First-principles data

When Ag at the Rh Σ3 (112)[1-10] symmetric tilt GB (fcc) (one solute atom per 0.71 nm²) is calculated with RPBE (remark: the same calculation in r2SCAN missed its lab check), the E_seg,min (from a bulk Rh substitutional site, negative if bound) is -0.36 eV.